DFT results

With r2SCAN with HSE06 band edges, we obtain for Si(Ga) in trigonal Cu2GaAlO4 (space group #164) (at the chemical potential limit most favorable to the defect) a formation energy with Fermi level at valence band top (charge +1) of 0.03 eV and a formation energy with Fermi level at valence band top (charge 0) of 2.83 eV.
With DFT-HSE06, we obtain for an orthorhombic ErAsTe(001) slab (space group #62) (terminated by Er over Te, from the bulk band edges) (remark: 4f levels left out) an ionization potential of 4.62 eV.
With r2SCAN with HSE06 band edges, we obtain for Al on Zn's site in ZnRh2O4 (space group Fd-3m) (in the growth that favours it most) (remark: further charges may be stable) a formation energy with Fermi level in mid gap of 1.17 eV.
With DFT-r2SCAN, we obtain for a random alloy of Hf2Si0.75Ni0.25 (space group I4/mcm) an energy of formation of -0.64 eV per atom.
With RPA+ on HSE06's orbitals, we obtain for Ca(i) migration in diamond-cubic C (q=+2, unpaired electrons: 2) (remark: In r2SCAN a form with the displaced host atom further from the guest, or the host further rearranged, lies up to 0.6 eV below the lowest compact form; If the spin changes on the way, to 0 unpaired electrons, the barrier in r2SCAN could be as low as 2.29 eV, or lower if opposite spins part; If the spin changes on the way, to 0 unpaired electrons, the barrier in HSE06 could be as low as 2.50 eV, or lower if opposite spins part; r2SCAN's value in the smaller cell, where this and the later corrections are taken, differs from the larger cell's by 0.33 eV; HSE06's own value at that k-point differs by 0.35 eV from that with the cell's usual sampling, so the defect's levels disperse or its state differs) a migration barrier (in all three dimensions) of 2.74 eV.
Calculations on Si(Ga) in luzonite-type In3GaAs4 (space group #215) with r2SCAN+rVV10 with HSE06 band edges yield a transition level above valence band (+1/0) of 0.58 eV and a transition level below conduction band (+1/0) of 0.00 eV.
With HSE06 on a learned potential's paths, we obtain for vacancy-mediated Te self-diffusion in trigonal GeSb4Te7 (ion charge: -2, path: the easiest) a migration barrier of 0.94 eV.
Calculations on a chemically disordered alloy of TixZr1−xC (x = 0.733) (space group #225) with DFT-r2SCAN yield an energy of formation of -0.92 eV per atom.
Measurements on HgSe (F-43m) find an ionisation energy of 5.8 eV (photoelectric threshold). With r2SCAN+rVV10, we obtain for a cinnabar-type HgSe(10-10) slab (terminated by Se over Hg, from the bulk band edges) an ionization potential of 5.65 eV.
Calculations on the (001) surface of PdP2 (space group C2/c) (ending in half a plane of Pd over P, from the bulk band edges) with DFT-r2SCAN yield an electron affinity of 4.62 eV.
Calculations on an orthorhombic Ta2O5(100) slab (space group #59) (terminated by Ta2O5 over Ta2O5) with DFT-r2SCAN yield a surface energy of 0.87 J/m².
With DFT-HSE06, we obtain for V(O) in bixbyite Lu2O3 a zero phonon line (hole capture at charge +1) of 2.80 eV, a relaxation energy (hole capture at charge +1) of 1.00 eV, a mean phonon energy (hole capture at charge +1) of 47 meV, a lower bound on the Huang Rhys factor (hole capture at charge +1) of 21.5, a classical barrier to nonradiative capture (hole capture at charge +1) of 0.80 eV and an emission peak if radiative (hole capture at charge +1) of 1.80 eV.